tetragonal Sr2Pt3AuAl4 in P-4m2 | r2SCAN meta-GGA | quadrupole coupling size (Au) 249 MHz | highest NQR line (Au) 124 MHz
CaGeIrO6 in P-31c, 193Ir Mössbauer spectrum | r2SCAN meta-GGA | quadrupole splitting (Ir) 0.89 mm/s | field gradient Vzz (Ir) 5.75 ×10²¹ V/m² | field gradient's asymmetry (Ir) 0.17
tetragonal LaIr2GaSi in I4mm | r2SCAN meta-GGA | field gradient Vzz (Ir) -4.81 ×10²¹ V/m² | field gradient's asymmetry (Ir) 0.64
sinoite (Si2N2O), O–C complex (ON–CN) | HSE06 hybrid DFT (remark: C_N–O_N(0) is lower with its parts further apart; C_N–O_N(-1) is lower with its parts further apart) | metastable transition level above valence band (0/-1) 5.63 eV | metastable transition level below conduction band (0/-1) 0.96 eV
orthorhombic Mn2CoSb in Imm2 | r2SCAN meta-GGA | rms displacement along one axis at 0 K (Mn) 0.046 Å | rms displacement along one axis at 0 K (Co) 0.054 Å | rms displacement along one axis at 0 K (Sb) 0.036 Å
rhombohedral NiBO3 in R-3c | r2SCAN meta-GGA | spin wave stiffness 571 meV Å² | exchange stiffness 5.4 pJ/m
trigonal SrZn2As2 in P-3m1, As antisite on the Zn site (AsZn) | HSE06 hybrid DFT (remark: further charges may be stable) | transition level above valence band (+1/-1) 0.64 eV | transition level below conduction band (+1/-1) 0.50 eV
orthorhombic EuLu2O4 in Pnma | r2SCAN shifted to the HSE06 gap | onset of direct absorption at 10 per μm 2.41 eV | direct absorption at 589 nm 5.1 per μm